Simulation summary

1. RuY3O6 [R-3]: DFT-r2SCAN largest on-site spin moment 1.621 μB
2. NiBa3N2O [P4/mmm]: DFT-r2SCAN largest on-site spin moment 1.080 μB
3. Cr2PdNiNa4F14 [C2/m]: DFT-r2SCAN largest on-site spin moment 2.397 μB
4. σ-Ni2P2O7 [P21/c], (010) surface, 4.9 Å film: HISS (remark: not the ground state) largest on-site spin moment 1.779 μB
5. La2NiTiO6 [R-3], (11-20) surface, 5.6 Å film: DFT-PBEsol (remark: not the ground state) largest on-site spin moment 1.458 μB
6. RbMgMnCl6 [C2], (100) surface, 13.0 Å film: DFT-r2SCAN largest on-site spin moment 3.763 μB
7. ZrUCsTe5 [Pmma]: DFT-HSE06 (remark: doubtful: the k-mesh, or the interpolation on it, may be too coarse) largest on-site spin moment 2.026 μB
8. Al5Cu4Rh, thin film exposing the (110) face, ~9 Å slab cut parallel to {310} of the cubic parent structure, with Co occupying the outermost Cu sites: DFT-HSE06 (remark: doubtful) largest on-site spin moment 1.816 μB
9. VRb2Cl3F (100) [Immm], 4.2 Å thick film: DFT-PBEsol (remark: not the ground state) largest on-site spin moment 2.180 μB
10. Rh3Cr (100) [I4/mmm], 5.6 Å thick film: DFT-PBEsol largest on-site spin moment 2.841 μB
11. MnTlSbI6 (11-20) [P312], 15.0 Å thick film: DFT-PBEsol largest on-site spin moment 4.425 μB
12. Ga2GeO5 [Pnnm], Nb on the Ge site, 1/4 substitution: r2SCAN+rVV10 (remark: doubtful: differences from other cells or methods may come from unequal k-meshes, smearings or other settings) largest on-site spin moment 0.460 μB
13. orthorhombic CuGeO3: PBEsol+SOC (remark: not the ground state) largest on-site spin moment 0.613 μB, largest magnitude of the atomic orbital moment μL 0.057 μB
14. VW3S4Se4 [P3m1]: HSE12 largest on-site spin moment 1.195 μB
15. 3R-CuLaO2, W on the La site, 1/8 substitution: DFT-r2SCAN (remark: doubtful) largest on-site spin moment 1.751 μB
16. Gd2O2Te (101) [I4/mmm], 11.2 Å thick film: DFT-PBEsol largest on-site spin moment 6.773 μB
17. monoclinic EuI2: DFT-PBEsol largest on-site spin moment 6.939 μB
18. ZrP2O6F2 [P-3], neutral F vacancy, 33-atom cell: r2SCAN+D3(BJ) largest on-site spin moment 0.277 μB
19. Mn2GeBr6 [C2/m]: r2SCAN+rVV10 largest on-site spin moment 4.607 μB
20. CoO (10-10) [P6_3mc], 4.7 Å thick film: DFT-HSE06 (remark: not the ground state) largest on-site spin moment 2.612 μB
21. NiPdCo4Fe6 [P2/m]: DFT-HSE06 largest on-site spin moment 3.399 μB
22. Y2MnZrS6 [R3]: DFT-PBEsol largest on-site spin moment 4.052 μB
23. RuK2F2Cl4 [C2/m]: N12 largest on-site spin moment 1.486 μB
24. NiSiO3 (001) [C2/c], 4.9 Å thick film: r2SCAN+rVV10 largest on-site spin moment 1.682 μB
25. NaCoF3 [Cmcm]: r2SCAN+rVV10 largest on-site spin moment 2.692 μB; vs experimental value: NaCoF3 (Pnma): ordered moment = 3.4 μB (for Co, 4.2 K)
26. Sc6IrO12 [R-3]: OFR2 largest on-site spin moment 1.503 μB
27. Al3GaIn3P7 [Cm], neutral P vacancy (site 3 of 7), simulation box of 42 atoms: DFT-r2SCAN largest on-site spin moment 0.106 μB
28. BiFe2Sb3F16 [Cm]: DFT-HSE06 largest on-site spin moment 3.633 μB, E_mix (ref. FeBi2F8 and FeSb2F8, both C2/m) 9.009 meV per atom
29. K2H2VOF5 [C2/c]: r2SCAN+D3(BJ) largest on-site spin moment 1.620 μB
30. RbEuS2 [R-3m], (11-20) surface, 6.2 Å film: HISS (remark: doubtful: the result may have an error that comes from the set-up or the analysis) largest on-site spin moment 6.219 μB
31. PuNa3O4 [Fmmm]: LDA+U largest on-site spin moment 3.540 μB
32. CrAs2 (010) [Cmc2_1], 5.7 Å thick film: r2SCAN+SOC largest on-site spin moment 3.287 μB, largest magnitude of the atomic orbital moment μL 0.010 μB